Calculated properties

crystal & symmetry & theory & remark & heat of formation [eV per atom] \\
\hline
tetragonal NiAgCu$_2$ intermetallic & I4/mmm & WC & doubtful: it includes the strain energy of another functional's geometry & 0.2 \\
orthorhombic Ta$_2$NbW$_3$Mo$_6$ intermetallic & Immm & r2SCAN meta-GGA & - & -0.1 \\
tetragonal hafnium zirconium titanium arsenide HfZrTi$_2$As$_2$ & I4mm & PET-OMAD-S (machine-learned potential) & - & -1.0 \\
Sr4TiCoO8 & Cmmm & SOGGA & doubtful: it includes the strain energy of another functional's geometry & -2.6 \\
hexagonal NP$_5$W$_6$ & P-62m & r2SCAN meta-GGA & - & -0.3 \\
rhombohedral Ca$_2$Cl$_2$S & R-3m & r2SCAN+D3(BJ) & - & -2.7 \\
tetragonal LaHfRh$_2$ intermetallic & P4/mmm & TM & doubtful: it includes the strain energy of another functional's geometry & -0.7 \\
cubic LaYCu$_2$ intermetallic & Fm-3m & HSE06 hybrid DFT & doubtful: it includes the strain energy of another functional's geometry & -0.2 \\